DFT results

Q: What does r2SCAN give for substitutional P on the Si site with added H near the SiO2/4H-SiC{0001} interface (distance from interface 1 3.2 Å, within 4H-SiC, (0001) Si-face in contact with SiO2) (remark: one site in one model; a metastable level in HSE06; the passivant doesn't stay bonded at the defect; the same calculation in HSE06 missed its lab check)?
A: The defect level (+2/+1) above EV of 4H-SiC is 0.82 eV.

Task: estimate the RPBE on rescaled rev-vdW-DF2 geometries result for O migration toward the interior of CoSi at its Co/Si-terminated (100) facet (weakest-bound of 8 O adatoms per supercell (10.3 atoms/nm²), from its preferred subsurface site in the top 2.15 Å to its preferred site 2.15 to 4.3 Å below the surface, others still adsorbed) (remark: not checked against measurements; not the effective barrier, as the route passes a lower minimum that would trap the atom).
Answer: saddle-point energy relative to the initial site, ZPE not included 2.43 eV